| crystal | symmetry | functional | ΔH$_f$ [eV per atom] |
|---|---|---|---|
| cesium magnesium tin silicide Cs$_4$Mg$_2$SnSi | Amm2, no. 38 | vdW-DF | -0.3 |